According to DFT-LDA, the (110) face of Cr2In in I4/mmm, No. 139 (8.5 Å thick film) (remark: doubtful: it includes the strain energy of another functional's geometry) has a surface energy of 1.76 J/m2.

According to PET-OMAD-S (machine-learned potential), the (11-20) face of CsLuS2 in P6_3/mmc, No. 194 (9.9 Å thick film) has a surface energy of 0.48 J/m2.

According to WC, the (111) face of AuSn2 in Fm-3m, No. 225 (15.4 Å thick film) (remark: doubtful: it includes the strain energy of another functional's geometry) has a surface energy of 0.49 J/m2.

At the PET-OMat-S (machine-learned potential) level, the (101) face of ordered Ba0.5Sr0.5Cl2 in P4/mmm, No. 123 (8.2 Å thick film) shows a surface energy of 0.16 J/m2.

According to PET-OMat-S (machine-learned potential), the (0001) face of D019 NbCo3 (6.2 Å thick film) has a surface energy of 2.37 J/m2.

According to rigid-ion Morse (force field), the (100) face of Sr2ZrSnO6 in I4/m, No. 87 (8.7 Å thick film) has a surface energy of 1.76 J/m2.

At the PET-OMAD-S (machine-learned potential) level, the (10-10) surface of wurtzite HgSe in P63mc (11.3 Å film) shows a surface energy of 0.16 J/m2.

At the LAK level, the (010) surface of HfZrO4 in P21/m (7.2 Å film) (remark: doubtful: it includes the strain energy of another functional's geometry) shows a surface energy of 1.25 J/m2.